First-principles data

Calculations on GaIn$_{3}$Se$_{4}$ (P3m1, #156) with hybrid DFT (HSE06) yield a calculated widest gap near the Fermi level of 1.152 eV and a calculated gap between filled and empty levels of 1.152 eV.
Calculations on germanium carbide (P4$_{2}$/mnm, #136) with DFT (r2SCAN) yield a density of 5.611 g/cm³, a mean distance to the nearest neighbour of 1.953 Å, a lattice constant a of 5.575 Å, a lattice constant c of 3.224 Å and a mean distance from Ge to its 4 nearest neighbours of 1.980 Å.
With mBEEF, we obtain for C incorporated on the N sublattice (site 7 of 7) in Al$_{3}$Ga$_{4}$N$_{7}$ (R3m, #160) (dopant: C, 4.76%) (remark: doubtful) a net spin moment of the cell of 0.120 μB and a largest spin moment on one atom of 0.033 μB.
With r2SCAN+D3(BJ), we obtain for a nanosheet of Ga$_{2}$In$_{2}$Se$_{3}$Te (Pm, #6) (layer number N = 1) a formation energy of -0.54 eV/atom.
With hybrid DFT (HSE06), we obtain for a (001)-oriented calcium carbonate surface (P$\bar{1}$, #2) (t$_{film}$ = 18.7 Å) a calculated band gap of 6.22 eV.
With DFT (r2SCAN), we obtain for Cu$_{3}$FeZr$_{4}$ (P4/mmm, #123) (remark: doubtful) a lowest optical phonon at the zone centre (negative if imaginary) of 50.89 cm⁻¹.
Calculations on a nanosheet of tolbachite (copper(II) chloride) (layer number N = 1) with DFT (LDA) yield an ionization potential of 6.85 eV.
With DFT-PBEsol, we obtain for the (110) surface of Zr2AuZn (P4/mmm) (6.6 Å film) a surface energy of 1.65 J/m2.
With DFT (r2SCAN), we obtain for a neutral missing W atom in IrMoRhW (Pmmm, #47) (32 atoms/cell) a density of states within about 0.4 eV of the Fermi level of 0.651 states/eV per atom.
Calculations on AsBeGeP (Cc, #9) with DFT (r2SCAN) yield a lattice constant a of 7.484 Å, a lattice constant b of 7.492 Å and a lattice constant c of 6.487 Å.
With DFT-PBEsol, we obtain for a (010)-oriented Bi$_{3}$InTe$_{6}$ surface (Cmc2$_{1}$, #36) (t$_{film}$ = 7.6 Å) a calculated smallest direct gap of 0.642 eV.
Calculations on a (001)-oriented Fe$_{2}$IrRh$_{6}$ surface (C2/m, #12) (t$_{film}$ = 12.9 Å) with DFT (r2SCAN) yield a magnetic moment of 0.87 μB/atom.
With MACE-MPA-0 (machine-learned potential), we obtain for Ca incorporated on the Fe sublattice in awaruite (FeNi$_{3}$) (substituted fraction x = 1/8) a substitution energy of 1.60 eV.
Calculations on W incorporated on the Zr sublattice (next to 4 Hf, 4 Zn and 4 Zr) in HfZn$_{3}$Zr$_{4}$ (P4/mmm, #123) (substituted fraction x = 1/16) with PET-OMat-S (machine-learned potential) yield a substitution energy of 1.27 eV.
Calculations on GeRhZr$_{4}$ (I422, #97) with DFT-PBEsol (remark: without LO-TO splitting) yield a highest zone-center phonon of 245 cm-1.
Calculations on Au substituting for Pt in PtNiGe2 (P21/m) (25% Au) with rev-vdW-DF2 yield a density of states within about 0.4 eV of the Fermi level of 0.374 states/eV per atom.
With LDA+U, we obtain for La incorporated on the Pu sublattice in plutonium trichloride (P6$_{3}$/m, #176) (substituted fraction x = 1/6) a net spin moment of the cell of 25 μB and a largest spin moment on one atom of 5.107 μB.
Calculations on the (110) surface of VW3 (Fm-3m) (6.6 Å film) with hybrid DFT (HSE06) (remark: doubtful: it includes the strain energy of another functional's geometry) yield a surface energy of 3.76 J/m2.
With TM, we obtain for Zn incorporated on the Zr sublattice in Co$_{2}$Si$_{2}$Zr (I4/mmm, #139) (substituted fraction x = 1/5) a density of states within about 0.4 eV of the Fermi level of 0.512 states/eV per atom.
Calculations on wollastonite-type calcium metagermanate with SevenNet-0 (machine-learned potential) yield a formation energy of -2.38 eV/atom. In the lab, it shows a formation enthalpy of -1285.3 kJ/mol (triclinic, 298 K).
Calculations on B$_{14}$Nb$_{13}$Pt (C2, #5) with optB88-vdW yield a density of states within about 0.4 eV of the Fermi level of 0.322 states/eV per atom.
Calculations on Zn incorporated on the Pd sublattice in Au$_{6}$PdTi (C2/m, #12) (substituted fraction x = 1/4) with PET-MAD-S 1.6 (machine-learned potential) yield a substitution energy of -0.04 eV.
With DFT (LDA), we obtain for Cl substituting for Si (site 1 of 3) in orthorhombic BaSi2 (Pnma) (3.12% Cl) a net spin moment of the cell of 0.999 μB and a largest spin moment on one atom of 0.070 μB.
With DFT-PBEsol, we obtain for Br incorporated on the S sublattice (site 1 of 8) in Hf$_{2}$NbS$_{8}$Zr (P3m1, #156) (substituted fraction x = 1/32) (remark: doubtful: it includes the strain energy of another functional's geometry) a substitution energy of 0.13 eV.